HSE06 gives monoclinic GdSbO₄ in P2/c, #13 a total magnetic moment per atom of 1.2 μB per atom.
PBEsol gives hexagonal Al₃Cu₂Lu in P6/mmm, #191 a density of 6.701 g/cc, an average nearest-neighbor distance ⟨dNN⟩ of 2.591 angstrom, an a-axis lattice constant of 5.238 angstrom, a c of 3.994 angstrom and a ⟨dNN⟩ (Lu site, 18-fold coordination) of 3.204 angstrom.
LDA gives orthorhombic dicalcium stannide (remark: doubtful: it relaxed to a cell whose proportions differ from the given one's by over 8%) an E_f of -0.7 eV/atom.
PBEsol+DMFT predicts that orthorhombic NbTa₃ in Cmcm, #63 has a largest local d moment surviving at long times in the paramagnet of 0.132 μB, a maximum short-time (τ = 0) d-shell moment of 1.732 μB and a quasiparticle mass renormalization of 1.027.